First-principles data

(H<sub>3</sub>O)Zr<sub>2</sub>(PO<sub>4</sub>)<sub>3</sub> (space group C2, monoclinic); r2SCAN; volume 12.6 Å³/atom
Ba3Bi4 (space group Cmcm); r2SCAN+rVV10; volume 39.3 Å³/atom
K4Mo3O7(O2)4·2H2O (space group P-1); r2SCAN; volume 13.8 Å³/atom
CaLaCrTaO<sub>6</sub> (space group Pc, monoclinic); r2SCAN+U; volume 12.9 Å³/atom